Simulation summary

Crystal; Symmetry; Case; measured; Method; Remark; Result
SnSi₅C₆; R3; [0001] axis strained uniaxially by -1%; -; PBEsol; -; computed band gap 2.30 eV
AlTi; C2/m; -; AlTi (γ, P4/mmm): density 3.7 g/cm³; r2SCAN; -; "density ρ 3.450 g/cm3; mean nearest-neighbour distance 2.697 Å; a-axis length 12.55 Å; unit cell dimension b 4.544 Å; cell length c 7.406 Å; interaxial angle β in the conventional cell 121.5 deg"
TiZrN2; C2/m; +0.8% uniaxial strain along [010]; -; r2SCAN; -; "mean density of states in a window of roughly ±0.4 eV centred on EF 0.388 states/eV per atom; ΔE vs. the undeformed cell 0.788 meV atom⁻¹; uniaxial stress σ (positive in tension) 3.018 GPa"
Hg₃Zn₃S₄Se₂; P3m1; [11-20] axis strained uniaxially by +1.5%; -; r2SCAN; -; cell volume per atom 23.9 Å³/atom
Ir2Rh4Al3Sn3; Pmmm; -; -; r2SCAN+SOC; -; mean density of states in a window of roughly ±0.4 eV centred on EF 0.376 states/eV per atom
MnNi₅Ga₂; I4/mmm; -; -; PBEsol+DMFT; not the ground state; computed band gap 0.00 eV
cobalt digermanide; P4₂/mnm; +3% (001) biaxial strain; -; mBEEF; -; mean density of states in a window of roughly ±0.2 eV centred on EF 0.554 states/eV per atom
In4Al2P3As3; P3m1; -; -; PET-MAD-S 1.6 (machine-learned potential); -; "Hill-averaged shear modulus GH 32.02 GPa; E_VRH 82.49 GPa; elastic constant C11 109.7 GPa; elastic constant C12 48.78 GPa; elastic constant C13 32.96 GPa; elastic constant C33 135.8 GPa"
Mn₅V₃; Cmmm; -; -; r2SCAN; doubtful; "reflectance (589 nm) 50.19 %; real refractive index (589 nm) 3.665; extinction coefficient at 589 nm 2.769; real refractive index (193 nm) 0.870; extinction coefficient at 193 nm 1.997"
K₃O₄F; I4/mmm; -; -; WC; doubtful: it includes the strain energy of another functional's geometry; formation energy per atom -1.41 eV/atom
Ti₄InAs₃; P6₃/mmc; +2% (11-20) biaxial strain; -; PET-OMat-S (machine-learned potential); -; cell volume per atom 18.9 Å³/atom
Sr6AsP2At3; C2/c; -; -; PET-MAD-S 1.6 (machine-learned potential); -; bulk modulus B 26 GPa